According to transition-state theory on r²SCAN+rVV10, RuO4 adsorbed on a full inhibitor layer of trimethoxy(phenyl)silane (bound by SiPh(OMe)3 + H* → SiC8H11O2* + CH4O; 2.1 per nm²), less one molecule per cell, on OH-terminated amorphous SiO₂ (4.1 OH nm⁻²) (1.45 nm² supercell, gas pressure 10 Pa) (remark: not checked against measurements; one patch of a glass that a learned potential made; the reference layer relaxed to a lower form; the slab has a lower form; with estimated vibrations) has a log10 of the equilibrium fractional coverage by the intact molecule at 250 °C, ignoring reactions of -6.5.